formula & space group & theory & remark & result \\
\hline
P63mc ZnO(10-10) on Pna21 CdP2(010), fit 4 & - & r2SCAN+rVV10 with HSE06 band edges & - & valence-band offset (ZnO minus CdP$_{2}$) -2.46 eV; conduction-band offset (ZnO minus CdP$_{2}$) -2.06 eV \\
R-3 NaBiO3(0001) on P-3m1 MgO2H2(0001) & - & r2SCAN+rVV10 with HSE06 band edges & - & valence-band offset (NaBiO$_{3}$ minus MgO$_{2}$H$_{2}$) -0.296 eV; conduction-band offset (NaBiO$_{3}$ minus MgO$_{2}$H$_{2}$) -4.20 eV \\
hexagonal Si$_{3}$N$_{4}$(10$\bar{1}$0) covered by Cu$_{3}$Al(021) & - & r2SCAN+rVV10 & this method failed a lab check: work of separation & ideal work of separation 2.10 J/m2 \\
R-3m TlBiTe2(10-14) on Pnma MgB4(101) & - & r2SCAN+rVV10 with HSE06 band edges & - & valence-band offset (TlBiTe$_{2}$ minus MgB$_{4}$) -1.12 eV; conduction-band offset (TlBiTe$_{2}$ minus MgB$_{4}$) -1.60 eV \\
Pnma Ru4Si3(001) on P-6m2 WC(10-11) & - & r2SCAN+rVV10 & - & ideal work of separation 4.92 J/m2; shortest nearest-neighbor distance across the interface 1.99 Å; contact potential difference V$_{CPD}$ 0.344 eV \\
InGaAs$_{2}$(001) [zincblende (100)] covered by tetragonal ZrO$_{2}$(001), fit 2 & - & r2SCAN+rVV10 & - & ideal work of separation 0.659 J/m2; shortest nearest-neighbor distance across the interface 1.92 Å; interface dipole Δ -0.548 eV \\
Ba$_{4}$Bi$_{2}$O & I4mm, No. 107 & r2SCAN+rVV10 & - & E$_{f}$ -1.73 eV/atom \\
BaO$_{2}$(001) deposited on AlInN$_{2}$(010) [wurtzite (10-10)], fit 3 & - & r2SCAN+rVV10 with HSE06 band edges & - & valence-band offset (BaO$_{2}$ minus AlInN$_{2}$) -0.618 eV; conduction-band offset (BaO$_{2}$ minus AlInN$_{2}$) 0.724 eV \\
Sc$_{4}$C$_{3}$(110) covered by cubic C(110) & - & r2SCAN+rVV10 & - & shortest nearest-neighbor distance across the interface 2.19 Å \\
PbTe(100) deposited on 4H SiC(11$\bar{2}$0) & - & r2SCAN+rVV10 with HSE06 band edges & - & valence-band offset (PbTe minus SiC) 0.900 eV; conduction-band offset (PbTe minus SiC) -1.86 eV \\
SrCuAs(11$\bar{2}$0) covered by Sc$_{2}$C(10$\bar{1}$0), fit 3 & - & r2SCAN+rVV10 & this method failed a lab check: work of separation & ideal work of separation 1.78 J/m2 \\
Hg0.6875Cd0.0625Mg0.25S0.875Se0.125/ZnS0.5Se0.5 on GaAs(001) & - & HSE06 + SOC & - & conduction-band offset (ZnS$_{0.5}$Se$_{0.5}$ minus Hg$_{0.6875}$Cd$_{0.0625}$Mg$_{0.25}$S$_{0.875}$Se$_{0.125}$) 1.45 eV; valence-band offset (Hg$_{0.6875}$Cd$_{0.0625}$Mg$_{0.25}$S$_{0.875}$Se$_{0.125}$ minus ZnS$_{0.5}$Se$_{0.5}$) 0.0123 eV; calculated bandgap of Hg$_{0.6875}$Cd$_{0.0625}$Mg$_{0.25}$S$_{0.875}$Se$_{0.125}$ 1.13 eV; calculated bandgap of ZnS$_{0.5}$Se$_{0.5}$ 2.60 eV \\
monolayer CdPSe$_{3}$ stacked on monolayer GeI$_{2}$ & - & r2SCAN+rVV10 & - & E$_{bind}$ 11.1 meV Å⁻²; interlayer distance d 3.69 Å; interface dipole Δ 0.0194 eV \\
CoAl(110)/YF$_{3}$(010) (β-YF3 structure) interface & - & r2SCAN+rVV10 & - & equilibrium interfacial distance d$_{0}$ 2.48 Å \\
BaSrTi$_{2}$O$_{6}$(110) [perovskite (100)] covered by RbF(100) & - & r2SCAN+rVV10 & - & ideal work of separation 1.71 J/m2; shortest nearest-neighbor distance across the interface 2.07 Å; interface dipole Δ -2.65 eV \\
ThOS(001) covered by Au(100) & - & r2SCAN+rVV10 & this method failed a lab check: work of separation & ideal work of separation 0.986 J/m2 \\